Relaxed structures from a DFT study of these cases:
- tricarbonyl(trimethylenemethane)ruthenium adsorbed on a full inhibitor layer of pinacolborane (bound by HBpin → BC6H12O2* + ½ H2; 2.5 per nm²) on bare Ru(0001)
- the reaction Ru(tmm)(CO)3 → C7H5O3Ru* + H* (by C-H scission; Ru(tmm)(CO)3 = tricarbonyl(trimethylenemethane)ruthenium) at a full inhibitor layer of pinacolborane (bound by HBpin → BC6H12O2* + ½ H2; 2.5 per nm²) on bare Ru(0001)
- the reaction Ru(tmm)(CO)3 → Ru(tmm)(CO)2* + CO* (Ru(tmm)(CO)3 = tricarbonyl(trimethylenemethane)ruthenium) at a full inhibitor layer of pinacolborane (bound by HBpin → BC6H12O2* + ½ H2; 2.5 per nm²) on bare Ru(0001)
- the reaction [C6H12BO2]* + Ru(tmm)(CO)3 → [C6H12BO2]Ru(tmm)(CO)2* + CO (Ru(tmm)(CO)3 = tricarbonyl(trimethylenemethane)ruthenium) at a full inhibitor layer of pinacolborane (bound by HBpin → BC6H12O2* + ½ H2; 2.5 per nm²) on bare Ru(0001)
- tricarbonyl(trimethylenemethane)ruthenium adsorbed on a full inhibitor layer of pinacolborane (bound by HBpin → BC6H12O2* + ½ H2; 2.5 per nm²), less one molecule per cell, on bare Ru(0001)
- the reaction Ru(tmm)(CO)3 → Ru(tmm)(CO)2* + CO* (Ru(tmm)(CO)3 = tricarbonyl(trimethylenemethane)ruthenium) at a full inhibitor layer of pinacolborane (bound by HBpin → BC6H12O2* + ½ H2; 2.5 per nm²), less one molecule per cell, on bare Ru(0001)

They can include metastable forms and reference structures, such as a clean host or a free molecule. Learned potentials proposed many of the starting structures, and made any amorphous part.

A slab (B4C31H54O11Ru101), relaxed in r2SCAN+rVV10 with the first 50 atoms held:
201
Lattice="13.485 0 0 -6.7425 11.6784 0 0 0 30" pbc="T T F"
Ru 0 1.557 6
Ru 2.697 1.557 6
Ru 5.394 1.557 6
Ru 8.091 1.557 6
Ru 10.788 1.557 6
Ru -1.349 3.893 6
Ru 1.348 3.893 6
Ru 4.045 3.893 6
Ru 6.742 3.893 6
Ru 9.439 3.893 6
Ru -2.697 6.229 6
Ru 0 6.229 6
Ru 2.697 6.229 6
Ru 5.394 6.229 6
Ru 8.091 6.229 6
Ru -4.046 8.564 6
Ru -1.349 8.564 6
Ru 1.348 8.564 6
Ru 4.045 8.564 6
Ru 6.742 8.564 6
Ru -5.394 10.9 6
Ru -2.697 10.9 6
Ru 0 10.9 6
Ru 2.697 10.9 6
Ru 5.394 10.9 6
Ru 1.348 0.779 8.126
Ru 4.045 0.779 8.126
Ru 6.742 0.779 8.126
Ru 9.439 0.779 8.126
Ru 12.136 0.779 8.126
Ru 0 3.114 8.126
Ru 2.697 3.114 8.126
Ru 5.394 3.114 8.126
Ru 8.091 3.114 8.126
Ru 10.788 3.114 8.126
Ru -1.349 5.45 8.126
Ru 1.348 5.45 8.126
Ru 4.045 5.45 8.126
Ru 6.742 5.45 8.126
Ru 9.439 5.45 8.126
Ru -2.697 7.786 8.126
Ru 0 7.786 8.126
Ru 2.697 7.786 8.126
Ru 5.394 7.786 8.126
Ru 8.091 7.786 8.126
Ru -4.046 10.121 8.126
Ru -1.349 10.121 8.126
Ru 1.348 10.121 8.126
Ru 4.045 10.121 8.126
Ru 6.742 10.121 8.126
Ru 2.7 1.559 10.232
Ru 8.092 1.552 10.241
Ru -1.342 3.899 10.247
Ru 9.452 3.879 10.228
Ru -2.683 6.244 10.248
Ru -0.001 6.219 10.224
Ru 8.074 6.229 10.236
Ru -4.044 8.557 10.234
Ru -1.344 8.558 10.227
Ru 1.347 8.568 10.238
Ru 6.745 8.568 10.248
Ru 0.008 10.899 10.244
Ru 2.694 10.894 10.235
Ru 0.014 1.549 10.27
Ru 5.389 1.57 10.275
Ru 10.776 1.556 10.251
Ru 1.353 3.883 10.267
Ru 4.042 3.887 10.258
Ru 6.747 3.892 10.253
Ru 2.684 6.229 10.262
Ru 5.397 6.231 10.256
Ru 4.048 8.558 10.267
Ru -5.396 10.908 10.267
Ru -2.704 10.917 10.258
Ru 5.405 10.898 10.258
Ru 3.981 0.79 12.297
Ru 6.725 0.771 12.311
Ru 9.428 0.764 12.284
Ru 12.108 0.79 12.311
Ru 0 3.11 12.29
Ru 2.698 3.095 12.302
Ru 5.379 3.137 12.33
Ru 10.794 3.135 12.284
Ru 1.37 5.44 12.334
Ru 9.453 5.441 12.304
Ru -1.394 5.459 12.305
Ru 4.043 5.455 12.283
Ru 6.714 5.455 12.305
Ru -2.684 7.792 12.329
Ru 2.731 7.79 12.295
Ru 5.373 7.781 12.297
Ru -1.335 10.142 12.286
Ru 1.383 10.111 12.281
Ru 4.047 10.106 12.308
Ru 6.733 10.109 12.302
Ru -4.051 10.161 12.324
Ru 1.31 0.77 12.436
Ru 8.075 3.105 12.384
Ru -0.006 7.813 12.446
Ru 8.062 7.777 12.432
H 9.418 2.342 13.345
C -3.878 8.502 13.83
C 8.449 6.397 14.139
H 9.413 5.776 14.197
B -0.081 6.626 14.172
H -3.733 9.555 14.243
B 0.271 0.389 14.309
H 6.183 0.759 14.281
H -1.007 3.845 14.342
B 0.02 8.872 14.256
B 7.419 3.32 14.371
O -1.062 9.79 14.414
H 3.712 10.758 14.392
O 12.412 0.868 14.487
O 1.111 5.926 14.489
H 1.006 11.486 14.48
H 7.635 5.874 14.637
C 8.655 7.758 14.609
O 6.267 4.013 14.753
H 5.241 9.854 14.751
C 6.833 0.162 14.97
H 1.055 3.179 14.966
H 2.58 4.022 15.143
O -1.04 6.351 15.137
C 4.481 10.527 15.16
H 4.18 0.139 15.368
C -1.288 4.01 15.396
H -2.371 4.15 15.417
O 0.791 8.925 15.404
O 8.095 2.872 15.492
C -0.737 10.704 15.512
O -6.098 11.439 15.482
C 11.819 0.164 15.642
H 9.92 1.177 15.571
C 1.607 3.863 15.614
H 7.778 9.4 15.581
H 7.142 0.864 15.735
H 6.854 7.866 15.684
C 7.847 8.321 15.673
C 0.957 5.215 15.766
H -1.032 3.114 15.946
H 4.101 3.243 15.928
H 5.266 1.945 16.036
C -0.598 5.228 15.959
H 3.952 10.001 15.956
H 4.783 5.599 16.141
C -2.052 11.161 16.08
C 6.094 3.926 16.213
C 10.74 1.01 16.272
H -2.693 10.3 16.258
C 4.996 2.913 16.445
H 8.571 5.328 16.439
C 0.123 9.762 16.403
H 2.76 6.105 16.482
C 6.34 11.619 16.508
H 11.097 1.981 16.6
H 1.766 3.389 16.584
H 6.442 6.039 16.563
H 1.858 11.04 16.591
C 7.505 3.439 16.699
C 5.667 5.289 16.702
H -1.46 8.311 16.739
H 0.15 2.02 16.755
C 1.714 6.05 16.784
H 1.326 7.065 16.816
H 5.993 9.493 16.895
H 4.813 0.014 17.024
H 10.348 0.484 17.146
C 8.453 4.528 17.172
C 1.201 10.443 17.216
H 9.433 4.075 17.341
C -0.735 8.896 17.304
C 0.025 1.126 17.356
C -1.061 5.424 17.389
H -2.145 5.546 17.398
C 6.185 10.42 17.422
H 4.765 2.799 17.506
H 6.797 1.547 17.554
Ru 8.841 7.934 17.644
H 1.8 9.68 17.718
H 0.986 0.886 17.812
C 7.449 2.383 17.794
H 5.415 5.263 17.763
H 1.662 5.601 17.777
H -0.62 6.292 17.868
H -0.094 8.224 17.873
H 8.455 2.001 17.976
H -0.813 4.54 17.983
H -1.275 9.518 18.02
C -4.015 9.647 17.978
H 7.068 10.289 18.042
H 0.76 11.082 17.983
H 8.114 4.972 18.107
H 5.34 10.613 18.09
H -0.695 1.322 18.153
C 7.248 7.434 18.493
O -3.911 10.694 18.484
H 7.086 2.833 18.72
C -3.596 7.308 19.072
O 6.304 7.439 19.17
O -2.907 6.867 19.885

A slab (B4C24H48O8Ru100), relaxed in r2SCAN+rVV10 with the first 50 atoms held:
184
Lattice="13.485 0 0 -6.7425 11.6784 0 0 0 25" pbc="T T F"
Ru 0 1.557 6
Ru 2.697 1.557 6
Ru 5.394 1.557 6
Ru 8.091 1.557 6
Ru 10.788 1.557 6
Ru -1.349 3.893 6
Ru 1.348 3.893 6
Ru 4.045 3.893 6
Ru 6.742 3.893 6
Ru 9.439 3.893 6
Ru -2.697 6.229 6
Ru 0 6.229 6
Ru 2.697 6.229 6
Ru 5.394 6.229 6
Ru 8.091 6.229 6
Ru -4.046 8.564 6
Ru -1.349 8.564 6
Ru 1.348 8.564 6
Ru 4.045 8.564 6
Ru 6.742 8.564 6
Ru -5.394 10.9 6
Ru -2.697 10.9 6
Ru 0 10.9 6
Ru 2.697 10.9 6
Ru 5.394 10.9 6
Ru 1.348 0.779 8.126
Ru 4.045 0.779 8.126
Ru 6.742 0.779 8.126
Ru 9.439 0.779 8.126
Ru 12.136 0.779 8.126
Ru 0 3.114 8.126
Ru 2.697 3.114 8.126
Ru 5.394 3.114 8.126
Ru 8.091 3.114 8.126
Ru 10.788 3.114 8.126
Ru -1.349 5.45 8.126
Ru 1.348 5.45 8.126
Ru 4.045 5.45 8.126
Ru 6.742 5.45 8.126
Ru 9.439 5.45 8.126
Ru -2.697 7.786 8.126
Ru 0 7.786 8.126
Ru 2.697 7.786 8.126
Ru 5.394 7.786 8.126
Ru 8.091 7.786 8.126
Ru -4.046 10.121 8.126
Ru -1.349 10.121 8.126
Ru 1.348 10.121 8.126
Ru 4.045 10.121 8.126
Ru 6.742 10.121 8.126
Ru 8.093 1.541 10.229
Ru 2.703 1.562 10.222
Ru 4.048 3.894 10.246
Ru 6.744 3.892 10.249
Ru 9.441 3.888 10.23
Ru -0.003 6.229 10.234
Ru 8.081 6.228 10.249
Ru -1.348 8.561 10.245
Ru 1.339 8.565 10.247
Ru 6.738 8.564 10.242
Ru -2.706 10.911 10.244
Ru 0.002 1.554 10.268
Ru 5.397 1.567 10.252
Ru 10.776 1.553 10.254
Ru -1.348 3.901 10.265
Ru 1.346 3.884 10.262
Ru -2.683 6.243 10.27
Ru 2.688 6.229 10.256
Ru 5.395 6.235 10.263
Ru -4.05 8.56 10.259
Ru 4.046 8.563 10.267
Ru -5.401 10.905 10.257
Ru 0 10.887 10.253
Ru 2.693 10.897 10.251
Ru 5.401 10.903 10.26
Ru 3.99 0.806 12.283
Ru 6.741 0.789 12.305
Ru 9.422 0.783 12.288
Ru 12.101 0.793 12.339
Ru 0 3.111 12.297
Ru 2.709 3.102 12.293
Ru 5.365 3.112 12.296
Ru 8.11 3.11 12.327
Ru 10.774 3.137 12.291
Ru -1.386 5.448 12.325
Ru 1.381 5.438 12.329
Ru 4.05 5.447 12.286
Ru 6.737 5.459 12.341
Ru 9.474 5.461 12.285
Ru -2.738 7.775 12.301
Ru 2.733 7.79 12.296
Ru 5.38 7.789 12.298
Ru 8.108 7.8 12.301
Ru -4.059 10.124 12.295
Ru -1.381 10.137 12.304
Ru 1.391 10.117 12.309
Ru 4.033 10.109 12.309
Ru 6.77 10.076 12.313
Ru 1.335 0.767 12.379
Ru -0.003 7.833 12.514
B 0.349 0.216 14.187
B 0.068 6.619 14.22
H 5.644 0.882 14.335
B 7.9 3.784 14.283
B -0.046 9.035 14.256
H 7.335 0.237 14.513
H -0.619 3.773 14.512
O 7.328 5.071 14.472
O 1.309 5.956 14.478
O -1.212 9.851 14.465
O 12.568 0.757 14.584
H 5.143 9.786 14.695
H 3.699 10.839 14.664
C 6.371 0.408 15.022
H 1.489 3.279 15.015
H 4.834 5.266 15.129
O -5.922 11.095 15.219
O -0.803 6.327 15.265
C 4.536 10.483 15.285
H 2.996 4.101 15.382
O 0.77 9.204 15.372
O 8.116 3.217 15.525
H 5.345 3.623 15.523
H -2.949 11.602 15.504
H -1.973 4.029 15.6
C -0.885 3.959 15.563
H 6.191 7.179 15.613
C -0.965 10.798 15.557
C 1.969 3.964 15.717
C 12.089 -0.001 15.756
H 6.563 1.136 15.811
C 5.405 4.667 15.845
C 6.834 5.171 15.842
C 1.276 5.306 15.789
H 10.384 1.277 15.979
H -0.558 3.102 16.145
C -0.259 5.241 16.068
H 9.567 5.411 16.057
H 7.882 7.049 16.101
H 4.099 9.933 16.121
C 6.889 6.623 16.246
C -2.303 11.074 16.212
H 3.048 6.374 16.319
C 0.072 9.984 16.389
C 6.712 11.264 16.386
H 1.678 11.441 16.425
H 6.359 9.141 16.501
H -2.808 10.151 16.494
C 11.209 0.906 16.593
C 7.828 4.208 16.555
H 0.646 1.616 16.699
H 1.991 3.5 16.707
C 2.034 6.259 16.704
H 1.567 7.243 16.702
H 4.947 4.766 16.831
H -1.278 8.345 16.83
C 9.142 4.884 16.915
H 11.746 1.761 16.992
H 4.569 0.024 17.098
C 6.675 9.955 17.145
C 1.099 10.829 17.115
C 0.604 0.673 17.241
H 9.848 4.114 17.232
H 6.588 6.75 17.289
H 10.787 0.34 17.427
C -0.601 9.021 17.354
H 1.627 0.375 17.475
H 6.383 2.886 17.483
C -0.638 5.446 17.523
H 7.673 9.725 17.523
H -1.725 5.461 17.614
H 9.014 5.594 17.735
H 2.086 5.874 17.725
H 1.786 10.174 17.655
C 7.25 3.486 17.756
H 0.612 11.486 17.841
H -0.246 6.376 17.924
H 0.165 8.429 17.854
H 5.991 10.023 17.996
H -0.256 4.617 18.124
H -1.155 9.568 18.119
H 0.059 0.819 18.177
H 8.009 2.823 18.176
H 6.953 4.199 18.529

A slab (B3C25H42O9Ru101), relaxed in r2SCAN+rVV10 with the first 50 atoms held:
180
Lattice="13.485 0 0 -6.7425 11.6784 0 0 0 25" pbc="T T F"
Ru 0 1.557 6
Ru 2.697 1.557 6
Ru 5.394 1.557 6
Ru 8.091 1.557 6
Ru 10.788 1.557 6
Ru -1.349 3.893 6
Ru 1.348 3.893 6
Ru 4.045 3.893 6
Ru 6.742 3.893 6
Ru 9.439 3.893 6
Ru -2.697 6.229 6
Ru 0 6.229 6
Ru 2.697 6.229 6
Ru 5.394 6.229 6
Ru 8.091 6.229 6
Ru -4.046 8.564 6
Ru -1.349 8.564 6
Ru 1.348 8.564 6
Ru 4.045 8.564 6
Ru 6.742 8.564 6
Ru -5.394 10.9 6
Ru -2.697 10.9 6
Ru 0 10.9 6
Ru 2.697 10.9 6
Ru 5.394 10.9 6
Ru 1.348 0.779 8.126
Ru 4.045 0.779 8.126
Ru 6.742 0.779 8.126
Ru 9.439 0.779 8.126
Ru 12.136 0.779 8.126
Ru 0 3.114 8.126
Ru 2.697 3.114 8.126
Ru 5.394 3.114 8.126
Ru 8.091 3.114 8.126
Ru 10.788 3.114 8.126
Ru -1.349 5.45 8.126
Ru 1.348 5.45 8.126
Ru 4.045 5.45 8.126
Ru 6.742 5.45 8.126
Ru 9.439 5.45 8.126
Ru -2.697 7.786 8.126
Ru 0 7.786 8.126
Ru 2.697 7.786 8.126
Ru 5.394 7.786 8.126
Ru 8.091 7.786 8.126
Ru -4.046 10.121 8.126
Ru -1.349 10.121 8.126
Ru 1.348 10.121 8.126
Ru 4.045 10.121 8.126
Ru 6.742 10.121 8.126
Ru 10.796 1.544 10.243
Ru 8.075 1.556 10.246
Ru 4.044 3.896 10.241
Ru 9.443 3.888 10.236
Ru -2.676 6.245 10.232
Ru 0.001 6.213 10.23
Ru -4.03 8.55 10.239
Ru -1.345 8.564 10.24
Ru -5.412 10.906 10.247
Ru -2.689 10.915 10.246
Ru 5.395 10.906 10.214
Ru -0.004 1.549 10.255
Ru 2.699 1.556 10.256
Ru 5.388 1.559 10.253
Ru -1.357 3.897 10.264
Ru 1.349 3.89 10.258
Ru 6.743 3.902 10.259
Ru 2.679 6.226 10.269
Ru 5.39 6.226 10.26
Ru 8.097 6.216 10.26
Ru 1.345 8.563 10.254
Ru 4.049 8.579 10.27
Ru 6.731 8.575 10.274
Ru -0.002 10.891 10.264
Ru 2.681 10.902 10.268
Ru 1.368 0.825 12.301
Ru 4.042 0.805 12.298
Ru 6.734 0.79 12.287
Ru 9.387 0.813 12.321
Ru 0.008 3.094 12.288
Ru 2.707 3.091 12.299
Ru 5.377 3.101 12.298
Ru 8.076 3.104 12.273
Ru 10.79 3.127 12.282
Ru -1.396 5.438 12.334
Ru 1.383 5.409 12.332
Ru 4.047 5.427 12.281
Ru 6.718 5.448 12.345
Ru 9.43 5.428 12.347
Ru -2.693 7.753 12.279
Ru 2.726 7.765 12.315
Ru 5.389 7.754 12.296
Ru 8.11 7.782 12.303
Ru -4.054 10.15 12.278
Ru -1.371 10.139 12.323
Ru 1.327 10.126 12.31
Ru 12.193 0.742 12.421
Ru 3.997 10.112 12.396
Ru 6.836 10.076 12.415
Ru -0.005 7.806 12.451
C 11.015 0.729 13.981
C -5.346 9.412 14.036
B 0.049 6.47 14.084
C 3.954 9.217 14.135
H 8.306 8.301 14.223
B -0.218 8.889 14.234
H -4.309 9.877 14.185
B 8.633 5.187 14.276
O 10.041 1.347 14.425
H -0.461 3.306 14.512
O 7.25 5.446 14.534
O 1.289 5.924 14.512
O -1.479 9.521 14.476
O 3.446 8.229 14.611
Ru 5.305 10.706 14.672
H 7.178 0.089 14.8
H 5.626 3.344 14.795
O -0.969 5.981 14.909
H 7.298 2.776 15.008
H 1.651 3.28 14.952
H 1.126 0.31 15.079
H 4.982 0.43 15.087
C 7.299 9.894 15.158
H -1.989 3.637 15.347
H 6.205 8.048 15.303
O 0.609 9.129 15.315
C 6.487 3.34 15.48
C -0.904 3.627 15.467
O 9.221 4.773 15.452
C -6.223 11.251 15.602
H -3.253 11.313 15.599
H 2.993 4.184 15.656
H 4.907 5.552 15.673
C 6.317 9.04 15.729
C 1.935 3.942 15.774
C 6.886 4.769 15.79
C 1.122 5.219 15.789
C -1.5 10.086 15.834
C -2.192 11.431 15.829
C 0.676 11.465 15.827
C -0.434 5.012 15.873
H 1.757 11.36 15.89
H -0.632 2.877 16.214
H -3.299 8.999 16.242
C 0.024 10.14 16.183
C 4.459 11.136 16.285
H 6.181 2.818 16.389
C 5.717 5.505 16.407
H 7.106 0.581 16.508
C 8.252 4.868 16.538
H 8.222 7.038 16.52
H 2.726 6.377 16.595
H -1.832 8.083 16.584
C -2.288 9.072 16.65
H 1.807 3.404 16.717
H 5.967 6.521 16.7
H -6.38 11.442 16.658
H 4.63 0.216 16.816
C 1.676 6.19 16.822
H 1.161 7.148 16.77
H 6.085 9.127 16.784
H 8.578 2.776 16.978
H -2.119 5.225 17.153
C -1.038 5.345 17.226
C 8.451 6.221 17.208
H 5.353 4.968 17.286
O 3.973 11.425 17.29
C 8.522 3.73 17.502
H 9.493 6.317 17.513
H -0.814 6.365 17.533
C 0.351 9.778 17.62
H -2.361 9.371 17.697
H 1.597 5.782 17.831
H 1.433 9.808 17.758
H -0.007 8.783 17.88
H 9.476 3.894 18.005
H -0.663 4.661 17.99
H 7.822 6.322 18.094
H 7.741 3.676 18.265
H -0.099 10.5 18.305

A slab (B3C25H42O9Ru101), relaxed in r2SCAN+rVV10 with the first 50 atoms held:
180
Lattice="13.485 0 0 -6.7425 11.6784 0 0 0 25" pbc="T T F"
Ru 0 1.557 6
Ru 2.697 1.557 6
Ru 5.394 1.557 6
Ru 8.091 1.557 6
Ru 10.788 1.557 6
Ru -1.349 3.893 6
Ru 1.348 3.893 6
Ru 4.045 3.893 6
Ru 6.742 3.893 6
Ru 9.439 3.893 6
Ru -2.697 6.229 6
Ru 0 6.229 6
Ru 2.697 6.229 6
Ru 5.394 6.229 6
Ru 8.091 6.229 6
Ru -4.046 8.564 6
Ru -1.349 8.564 6
Ru 1.348 8.564 6
Ru 4.045 8.564 6
Ru 6.742 8.564 6
Ru -5.394 10.9 6
Ru -2.697 10.9 6
Ru 0 10.9 6
Ru 2.697 10.9 6
Ru 5.394 10.9 6
Ru 1.348 0.779 8.126
Ru 4.045 0.779 8.126
Ru 6.742 0.779 8.126
Ru 9.439 0.779 8.126
Ru 12.136 0.779 8.126
Ru 0 3.114 8.126
Ru 2.697 3.114 8.126
Ru 5.394 3.114 8.126
Ru 8.091 3.114 8.126
Ru 10.788 3.114 8.126
Ru -1.349 5.45 8.126
Ru 1.348 5.45 8.126
Ru 4.045 5.45 8.126
Ru 6.742 5.45 8.126
Ru 9.439 5.45 8.126
Ru -2.697 7.786 8.126
Ru 0 7.786 8.126
Ru 2.697 7.786 8.126
Ru 5.394 7.786 8.126
Ru 8.091 7.786 8.126
Ru -4.046 10.121 8.126
Ru -1.349 10.121 8.126
Ru 1.348 10.121 8.126
Ru 4.045 10.121 8.126
Ru 6.742 10.121 8.126
Ru 4.045 3.897 10.244
Ru 9.433 3.887 10.235
Ru -2.675 6.245 10.223
Ru 0.003 6.214 10.229
Ru -4.03 8.551 10.24
Ru -1.343 8.567 10.241
Ru 1.344 8.559 10.249
Ru -5.402 10.916 10.231
Ru -2.686 10.917 10.246
Ru 5.394 10.916 10.222
Ru -0.014 1.543 10.254
Ru 10.8 1.547 10.259
Ru 2.699 1.558 10.257
Ru 5.385 1.557 10.251
Ru 8.09 1.565 10.26
Ru -1.352 3.892 10.256
Ru 1.351 3.888 10.255
Ru 6.74 3.898 10.258
Ru 2.68 6.224 10.267
Ru 5.391 6.225 10.264
Ru 8.096 6.218 10.256
Ru 4.049 8.563 10.25
Ru 6.731 8.576 10.27
Ru -0.003 10.892 10.261
Ru 2.688 10.908 10.256
Ru 1.34 0.82 12.299
Ru 4.032 0.806 12.299
Ru 6.75 0.79 12.29
Ru 9.372 0.76 12.349
Ru 0.02 3.092 12.294
Ru 2.701 3.089 12.298
Ru 5.38 3.099 12.3
Ru 8.066 3.106 12.284
Ru 10.789 3.17 12.349
Ru -1.392 5.431 12.317
Ru 1.369 5.414 12.331
Ru 4.046 5.424 12.282
Ru 6.722 5.446 12.346
Ru 9.44 5.434 12.341
Ru -2.687 7.747 12.278
Ru 2.725 7.768 12.313
Ru 5.399 7.771 12.296
Ru 8.107 7.786 12.303
Ru -1.371 10.14 12.323
Ru 1.34 10.139 12.303
Ru 4 10.122 12.346
Ru -4.055 10.153 12.274
Ru 6.841 10.078 12.379
Ru 12.151 0.748 12.477
Ru -0.009 7.798 12.454
C 10.82 1.596 13.727
C -5.352 9.407 14.041
C 3.941 9.14 14.109
B 0.062 6.549 14.165
H 8.312 8.296 14.221
B -0.195 8.946 14.207
H -4.316 9.875 14.183
B 8.66 5.235 14.278
O 7.273 5.467 14.54
O 1.304 5.939 14.491
O 3.311 8.171 14.493
O -1.473 9.528 14.478
Ru 5.324 10.473 14.577
H -0.568 3.549 14.664
H 7.077 0.239 14.774
H 5.698 3.339 14.802
O 10.466 1.77 14.864
H 4.903 0.439 15.046
H 7.383 2.803 15.003
H 1.075 0.288 15.066
H 1.581 3.318 15.051
O -0.874 6.204 15.128
O 0.667 9.264 15.238
C 7.302 9.865 15.189
O 9.267 4.85 15.447
H 6.299 7.971 15.369
C 6.563 3.347 15.483
H -1.985 3.93 15.639
H 3.026 4.178 15.589
C -6.255 11.219 15.594
H -3.28 11.274 15.629
C -0.898 3.86 15.664
H 4.951 5.539 15.692
C 1.971 4.003 15.808
C 6.935 4.78 15.8
C 1.228 5.32 15.823
C 6.344 8.978 15.77
C -1.473 10.122 15.827
C -2.217 11.439 15.816
H 1.726 11.549 15.793
C 0.638 11.6 15.78
C -0.318 5.206 16.046
C 0.059 10.241 16.131
C 4.428 11.062 16.098
H -3.221 8.986 16.307
H 6.273 2.814 16.39
H -0.608 3.078 16.37
C 5.755 5.485 16.431
H 2.944 6.445 16.429
H 7.06 0.68 16.494
C 8.306 4.9 16.54
H 8.233 7.069 16.566
H -1.717 8.123 16.622
H -6.51 11.451 16.62
C 1.911 6.316 16.747
H 1.432 7.293 16.688
C -2.202 9.097 16.684
H 4.621 0.249 16.789
H 1.898 3.519 16.786
H 5.988 6.495 16.756
H 6.095 9.075 16.821
H 8.692 2.809 16.934
O 3.923 11.36 17.094
C 8.484 6.243 17.234
H 5.391 4.918 17.29
C -0.775 5.562 17.449
C 8.614 3.75 17.478
H -1.862 5.492 17.488
H 9.529 6.351 17.526
C 0.445 9.879 17.554
H -0.476 6.569 17.736
H -2.254 9.418 17.726
H 1.527 9.961 17.662
H 1.897 5.962 17.78
H 0.142 8.865 17.81
H 9.572 3.929 17.97
H 7.865 6.316 18.131
H -0.361 4.856 18.172
H 7.846 3.663 18.25
H -0.021 10.57 18.261
